DFT results

crystal  symmetry  functional  remark  energy of mixing from CaAg and CaCd in the Pm-3m structure [meV/atom]
cubic Ca$_4$CdAg$_3$  Im$\bar{3}$m  MS-B86bl  doubtful: it includes the strain energy of another functional's geometry  13.35